[HSE06 on r²SCAN geometries] InGaZnO4 quenched into the amorphous state at 270 K ps⁻¹, O atom (neighbours Ga at 1.81 Å (which has 4 O), In at 2.07 Å (5 O), In at 2.14 Å (4 O); 4.47 Å from the defect) at an O vacancy holding one H (charge 0; as H on metal; the missing O was bonded to 2 In and 1 Zn; nearest metals In at 2.0 Å, Zn at 2.1 Å, In at 2.6 Å, Ga at 3.2 Å and Ga at 3.3 Å) (remark: not checked against measurements; a learned potential made the glass; it may ionize in a larger cell; this form is never the stable one in HSE06): isotropic component of the ¹⁷O hyperfine tensor = -71.5 MHz, principal value of A(¹⁷O) with the smallest magnitude = -64.1 MHz, principal ¹⁷O hyperfine coupling constant of intermediate magnitude = -64.4 MHz, ¹⁷O hyperfine tensor eigenvalue of greatest magnitude = -86.0 MHz